First-principles data

Compound  System  Theory  Remark  Result
F loss from MoF6* to give MoF5* and F* on the Si-terminated (110) facet of Mo3Si already carrying 5.2 I adatoms per nm²  1.35 nm² cell  RPBE//rev-vdW-DF2  -  activation barrier from the adsorbed reactant 0.21 eV
reaction Ir(cod)(Cp)* → Ir(Cp)* + cod* on Ir(111) precovered with 1.2 (Cp) per nm²  1.61 nm² cell, cod: 1,5-cyclooctadiene  r²SCAN+rVV10//rev-vdW-DF2  the same calculation in rev-vdW-DF2 missed its lab check on clean surfaces' barriers; a stray imaginary mode, so a lower structure may lie near; DFT didn't follow the whole path  activation barrier from the adsorbed reactant 2.12 eV; energy of the transition state relative to the gas-phase reactant 0.79 eV
reaction SiH3Cl* → SiH3* + Cl* on Si-terminated PtSi(011) (axes b < a < c) precovered with 6.3 Cl per nm²  1.58 nm² cell  RPBE//rev-vdW-DF2  the surface itself rearranges; the reactant is unbound in this method, so this means little  activation barrier from the adsorbed reactant 2.77 eV
elementary step SiH4* → SiH3* + H* on CoSi2(111) (Si termination) with PF3 pre-adsorbed at 1.8 per nm²  1.12 nm² cell  optB88-vdW//rev-vdW-DF2  the same calculation in rev-vdW-DF2 missed its lab check on clean surfaces' barriers  activation barrier from the adsorbed reactant 0.61 eV; reverse activation barrier from the separately adsorbed products 1.27 eV; energy of the transition state relative to the gas-phase reactant 0.30 eV
the reaction AlH3(N(CH3)3)* → AlH2(N(CH3)3)* + H* on Al/Co-terminated CoAl(110) precovered with 3.3 PF3 per nm²  0.91 nm² cell  r²SCAN+rVV10//rev-vdW-DF2  the same calculation in rev-vdW-DF2 missed its lab check on clean surfaces' barriers; the slab's lower magnetic state isn't used  activation barrier from the adsorbed reactant 0.03 eV; energy of the transition state relative to the gas-phase reactant -3.88 eV; energy of the transition state less that on the clean surface, both relative to the gas -0.01 eV
HCOOH(ads) → HCOO(ads) + H(ads) on Mo(110) at a CH2CHCHCH2 precoverage of 1.8 nm⁻²  1.12 nm² cell  RPBE//rev-vdW-DF2  the layer has a lower arrangement that the search missed  activation barrier from the adsorbed reactant 0.54 eV; reverse activation barrier from the separately adsorbed products 1.82 eV; energy of the transition state less that on the clean surface, both relative to the gas 0.08 eV
the reaction CHCHCCH* → CHCCH* + CH* on Mo/Si-terminated tetragonal MoSi2(110)  -  RPBE//rev-vdW-DF2  -  activation barrier from the adsorbed reactant 1.55 eV
surface reaction cyclo[CH(O)CH2CH2CHCHCH2CH2CH](ads) → cod(ads) + O(ads) on Pt(111)  cod: 1,5-cyclooctadiene  RPBE//rev-vdW-DF2  -  activation barrier from the adsorbed reactant 1.05 eV
reaction AlH(iPr-amd)* → Al(iPr-amd)* + H* on Al/Cu-terminated η2-CuAl(001) (axes b < c < a)  iPr-amd: N,N'-diisopropylacetamidinate  RPBE//rev-vdW-DF2  the barrier may be far too high, as the path may not begin at the reactant's lowest pose; the top lies below the separated reactants or products  activation barrier from the adsorbed reactant 0.12 eV
the reaction H2* → 2 H* on Si-terminated NiSi2(111) precovered with 13.0 Si per nm²  1.15 nm² cell  RPBE//rev-vdW-DF2  the surface itself rearranges  activation barrier from the adsorbed reactant 0.75 eV; reverse activation barrier from the separately adsorbed products 1.30 eV; energy of the transition state relative to the gas-phase reactant 0.77 eV
the reaction SiH3N(C(CH3)(NCH3))(CH3)* → Me-amd* + SiH3* on Ni/Si-terminated NiSi(010) (axes b < a < c)  Me-amd: N,N'-dimethylacetamidinate  optB88-vdW//rev-vdW-DF2  the same calculation in rev-vdW-DF2 missed its lab check; it probably has a faster way to split  activation barrier from the adsorbed reactant 0.42 eV; energy of the transition state relative to the gas-phase reactant -1.55 eV
decomposition of Si3H8* to SiH3SiH2* + SiH3* on t-WSi2(112) with Si termination and a precoverage of 6.4 Br/nm²  1.24 nm² cell  r²SCAN+rVV10//rev-vdW-DF2  the same calculation in rev-vdW-DF2 missed its lab check on clean surfaces' barriers; the surface itself rearranges; the layer has a lower arrangement that the search missed; the layer rearranges into a higher form than its reference, and a lower one may exist; DFT didn't follow the whole path  activation barrier from the adsorbed reactant 1.69 eV